Simulation summary

* monoclinic Cu8Li3Zn3 [C2/m]: PBEsol mean atomic volume 11.9 Å^3/atom